With DFT-LDA, we obtain for a neutral Se-on-Hf antisite (next to 2 S and 4 Se) in a sheet of HfSSe (36-atom cell) an ionization potential of 6.22 eV.
Calculations on the point defect V_Al^{0} (site 1 of 3) in monoclinic In2GaAl3P6 (No. 6) (24-atom cell, from the pure elements) with DFT (PBEsol) (remark: doubtful) yield a formation energy of 4.62 eV.
Calculations on the point defect Ir_Co in tetragonal MgCoGe (No. 129) (1 in 8) with MS-PBEl (remark: doubtful: it includes the strain energy of another functional's geometry) yield a substitution energy of -0.44 eV.
With PBEsol+DMFT, we obtain for Cd substituting for Cu in MnCo2CuN (P2/m) (1 in 6) a largest lasting moment of a d shell in the paramagnet of 3.295 μB and a largest instantaneous moment of a d shell of 3.509 μB.
With DFT (PBEsol), we obtain for a film with its surfaces parallel to the (100) planes of CaIrSn (about 11 Å thick (on the ordered crystal's own axes), with Mg for the outermost Ca) a density of states within about 0.2 eV of the Fermi level of 0.639 states/eV per atom.
Calculations on a sheet of Sn2GeS2Se4 (C2/m) (2 layers) with HSE06+D3 yield an electron affinity of 5.25 eV.
With DFT-LDA, we obtain for tetragonal Sr2Cu2GeSi (No. 99) a theoretical band gap of 0.00 eV.
Calculations on Zn4SnPbGe2As8 (C2) with PBEsol+D3 yield a volume of 23.7 Å³ per atom.
Calculations on Br substituting for F in Rb2CaZnF6 (Fm-3m) (1 in 24) with HSE06 hybrid DFT (remark: doubtful: it includes the strain energy of another functional's geometry) yield a substitution energy of 3.52 eV.
Calculations on monoclinic Pb3CdSSe3(010) surface (No. 8) (6.3 Å film) with HSE06 hybrid DFT yield a theoretical band gap of 0.99 eV.
With r2SCAN meta-GGA, we obtain for orthorhombic Y2ScN3 (No. 71) a lattice constant a of 3.367 Å, a lattice constant b of 4.789 Å and a lattice constant c of 10.12 Å.
With r2SCAN+rVV10, we obtain for Ta substituting for Ti in TiPdSi (P-62m) (1 in 9) a density of states within about 0.4 eV of the Fermi level of 0.524 states/eV per atom.